Calculated properties

When Zn2SbBr (I-42d) is calculated with r²SCAN+rVV10, the electrons per atom (filled shells, Zn 3d) is 10, the band centre from the valence band top (filled shells, Zn 3d) is -6.67 eV, the electrons per atom (filled shells, Sb 5s) is 1.8, the band centre from the valence band top (filled shells, Sb 5s) is -8.61 eV, the electrons per atom (filled shells, Sb 5p) is 4.5 and the band centre from the valence band top (filled shells, Sb 5p) is -1.49 eV.
When Zn2CoO4 (P4122) is calculated with r²SCAN+U, the electrons per atom (filled shells, Zn 3d) is 9.9, the band centre from the valence band top (filled shells, Zn 3d) is -4.62 eV, the electrons per atom (filled shells, Co 3d) is 6.9, the band centre from the valence band top (filled shells, Co 3d) is -3.89 eV, the electrons per atom (filled shells, O 2p) is 5.1 and the band centre from the valence band top (filled shells, O 2p) is -3.41 eV.